DFT-PBEsol predicts that a B20 nickel monosilicide(001) slab in P2_13, no. 198 (4.5 Å thick layer) (remark: doubtful: it includes the strain energy of another functional's geometry) has a surface energy of 1.26 J/m². DFT-PBEsol gives the (100) surface of RuB2 in Pmmn (4.3 Å film) a surface energy of 3.09 J/m². DFT-PBEsol predicts that an orthorhombic barium dichloride(001) slab (4.7 Å thick layer) has a surface energy of 0.19 J/m². DFT-PBEsol predicts that a lutetium orthotantalate(001) slab in P2/c, no. 13 (7.9 Å thick layer) (remark: doubtful: it includes the strain energy of another functional's geometry) has a surface energy of 1.54 J/m². DFT-r2SCAN gives a HCdOCl(11-20) slab in P6_3mc, no. 186 (5.5 Å thick layer) a surface energy of 0.50 J/m². PET-MAD-S 1.6 (machine-learned potential) predicts that a 2H-aluminum monophosphide(10-10) slab (13.4 Å thick layer) has a surface energy of 0.89 J/m². Vashishta (force field) gives the (10-10) face of low quartz (silicon(IV) oxide) (11.4 Å thick layer) a surface energy of 0.33 J/m². When it is measured, the surface energy is 1.03 J/m² (quartz, single crystal, (10-10) face, fracture surface energy). DFT-PBE predicts that a GaAl2(001) slab in C2/m, no. 12 (4.7 Å thick layer) has a surface energy of 0.67 J/m². DFT-PBE predicts that the (100) surface of HfIrSi2 in Pmn21 (12.1 Å film) has a surface energy of 1.42 J/m². MACE-MPA-0 (machine-learned potential) predicts that a cobalt distannide(101) slab in I4/mcm, no. 140 (4.2 Å thick layer) has a surface energy of 0.80 J/m². DFT-PBEsol gives a cubic mercury(II) telluride(110) slab in F-43m, no. 216 (9.2 Å thick layer) a surface energy of 0.18 J/m². DFT-r2SCAN predicts that a wurtzite aluminium arsenide(10-10) slab (6.9 Å thick layer) has a surface energy of 0.74 J/m². PET-OMat-S (machine-learned potential) predicts that the (110) surface of zinc-blende CdS in F-43m (16.8 Å film) has a surface energy of 0.35 J/m². MACE-MPA-0+D3(BJ) (machine-learned potential) gives a RbCuTe(100) slab in P4/nmm, no. 129 (4.7 Å thick layer) a surface energy of 0.33 J/m². LAK gives a cadmium monoantimonide(010) slab in Pbca, no. 61 (12.4 Å thick layer) (remark: doubtful: it includes the strain energy of another functional's geometry) a surface energy of 0.38 J/m². MEAM (force field) gives a MoPt2-type VPt2(100) slab (9.6 Å thick layer) a surface energy of 2.75 J/m². optB88-vdW predicts that a hafnium titanate(001) slab in C2/m, no. 12 (6.5 Å thick layer) (remark: doubtful: it includes the strain energy of another functional's geometry) has a surface energy of 1.38 J/m². DFT-r2SCAN predicts that an anticotunnite dicesium selenide(001) slab (5.3 Å thick layer) has a surface energy of 0.14 J/m². SevenNet-0 (machine-learned potential) gives a MnP-type palladium monogermanide(001) slab in Pnma, no. 62 (12.4 Å thick layer) a surface energy of 0.78 J/m². DFT-PBEsol gives the (110) surface of Al2MnCu in P4/mmm (5.9 Å film) a surface energy of 1.72 J/m². DFT (LDA) gives a rock-salt strontium monoselenide(110) slab in Fm-3m, no. 225 (19.7 Å thick layer) (remark: doubtful: it includes the strain energy of another functional's geometry) a surface energy of 0.88 J/m². WC gives the (110) surface of zinc-blende InSb in F-43m (13.8 Å film) (remark: doubtful: it includes the strain energy of another functional's geometry) a surface energy of 0.43 J/m². DFT-PBEsol predicts that a Ti3Ta2NbC6(100) slab in C2/m, no. 12 (4.7 Å thick layer) (remark: doubtful: it includes the strain energy of another functional's geometry) has a surface energy of 3.93 J/m². DFT-PBE predicts that a TiNbSi4(110) slab in F222, no. 22 (6.2 Å thick layer) (remark: doubtful: it includes the strain energy of another functional's geometry) has a surface energy of 2.50 J/m².